First-principles data

amorphous In2O3, In atom (with a share of the trapped electrons; neighbours O at 2.15, 2.20, 2.21 and 2.29 Å; nearest metal In at 2.78 Å; 3.07 Å from the defect) at interstitial H (charge -1; as a hydroxyl; nearest metals In at 2.5 Å, In at 2.6 Å, In at 2.7 Å, In at 2.9 Å and In at 3.0 Å) by HSE06 ΔSCF on r2SCAN geometries (remark: not checked against measurements; a learned potential made the glass; it may ionize in a larger cell; metals trap two of the electrons, and in HSE06 such forms are almost never as stable as charge +1; without the cell's charged background, about 0.2 eV higher per unit of positive charge) → In 3d core-level shift (CLS) from the mean In binding energy in the pristine film -0.31 eV